Computed values

formula  space group  system  theory  remark  result
ScAlSn  #139  -  GGA-PBEsol  -  frequency of the lowest Γ-point optical mode (negative values denote imaginary frequencies) 72.66 cm-1
Ag2Te2Se  C2/m  -  PET-MAD-S 1.6 (machine-learned potential)  -  frequency of the lowest Γ-point optical mode (negative values denote imaginary frequencies) 28.13 cm-1
Ga3AlNAs3  Cm  -  GFN1-xTB (tight binding)  -  frequency of the lowest Γ-point optical mode (negative values denote imaginary frequencies) 45.70 cm-1
Ag₃PS₂Te₂  #5  -  r²SCAN  -  frequency of the lowest Γ-point optical mode (negative values denote imaginary frequencies) 31.57 cm-1
BaPdAlIn  R3m  -  PET-MAD-S 1.6 (machine-learned potential)  -  frequency of the lowest Γ-point optical mode (negative values denote imaginary frequencies) 73.72 cm-1
RbBaAgVSe₄  #82  -  GGA-PBEsol  -  frequency of the lowest Γ-point optical mode (negative values denote imaginary frequencies) 25.33 cm-1
Be₂CdZn₂S₅  #160  under biaxial strain of +3% in the (112̄0) plane, other dimensions fixed  MACE-MPA-0 (machine-learned potential)  -  frequency of the lowest Γ-point optical mode (negative values denote imaginary frequencies) 43.27 cm-1
CoAl2  Fm-3m  -  GGA-PBEsol  -  frequency of the lowest Γ-point optical mode (negative values denote imaginary frequencies) 280.7 cm-1
Ba₆ZrSe₈  #225  -  GGA-PBEsol  -  frequency of the lowest Γ-point optical mode (negative values denote imaginary frequencies) 44.46 cm-1; direction-averaged optical dielectric constant 5.587; κl,avg (300 K) 2.035 W/(m K); orientation-averaged phonon thermal conductivity at 300 K for isotopically pure material 2.049 W/(m K); static refractive index n(0) averaged over directions 2.364; birefringence (ne − no) 0.000
Sn₂AsI  #166  at the lattice parameters of Pb₂AsI  r²SCAN  -  frequency of the lowest Γ-point optical mode (negative values denote imaginary frequencies) -38.71 cm-1
Mg₂AsSbO₆  #148  -  GGA-PBEsol  doubtful: two programs disagree under PBEsol  frequency of the lowest Γ-point optical mode (negative values denote imaginary frequencies) -105.9 cm-1
ScAu₄  #87  under uniaxial strain of +0.8% in the [110] direction  HSE  -  frequency of the lowest Γ-point optical mode (negative values denote imaginary frequencies) 74.14 cm-1
CaSnP2O8  C2/m  -  r²SCAN  -  frequency of the lowest Γ-point optical mode (negative values denote imaginary frequencies) 22.47 cm-1
Ir2CuZn  P4mm  -  GGA-PBEsol  -  frequency of the lowest Γ-point optical mode (negative values denote imaginary frequencies) 110.9 cm-1; phonon-limited basal-plane resistivity at 300 K 19.06 micro-ohm cm; c-axis resistivity due to electron-phonon scattering at 300 K 24.98 micro-ohm cm; λep 0.459; conduction-electron mean free path at 300 K 6.043 nm
bismuthinite (Bi2S3)  Pnma  +2.4% shear strain between [010] and [100]  rVV10  -  frequency of the lowest Γ-point optical mode (negative values denote imaginary frequencies) 16.51 cm-1
Pb2Ge3SeTe4  Imm2  -  r²SCAN  -  frequency of the lowest Γ-point optical mode (negative values denote imaginary frequencies) -78.46 cm-1
AlSn₃Cu₂  #42  ε = -3.6% along [010], all other strain components zero  MACE-MPA-0 (machine-learned potential)  -  frequency of the lowest Γ-point optical mode (negative values denote imaginary frequencies) 58.57 cm-1
BeHgZn₂S₄  #160  under uniaxial strain of -1.5% in the [11̄00] direction  GGA-PBEsol  -  frequency of the lowest Γ-point optical mode (negative values denote imaginary frequencies) 28.59 cm-1
ZrMo₅C₆  #123  -  PET-MAD-S 1.6 (machine-learned potential)  -  frequency of the lowest Γ-point optical mode (negative values denote imaginary frequencies) -112.7 cm-1
H₄GeNCl₃  #146  pressurized to 1 GPa  vdW-DF2  -  frequency of the lowest Γ-point optical mode (negative values denote imaginary frequencies) 66.44 cm-1
hexagonal WSi₂  #180  ε = +1.6% along [112̄0], all other strain components zero  N12  -  frequency of the lowest Γ-point optical mode (negative values denote imaginary frequencies) 133.9 cm-1
Mg2CdZn2S5  R3m  -  r²SCAN  -  frequency of the lowest Γ-point optical mode (negative values denote imaginary frequencies) 34.06 cm-1; κl,avg (300 K) 8.823 W/(m K); lattice thermal conductivity perpendicular to the c axis at 300 K 10.88 W/(m K); orientation-averaged phonon thermal conductivity at 300 K for isotopically pure material 9.141 W/(m K)
Ru₂Ni₄AlGe₅  #139  -  r²SCAN  -  frequency of the lowest Γ-point optical mode (negative values denote imaginary frequencies) -40.36 cm-1
CaSn2Te3  P-3m1  -  PET-MAD-S 1.6 (machine-learned potential)  -  frequency of the lowest Γ-point optical mode (negative values denote imaginary frequencies) 43.19 cm-1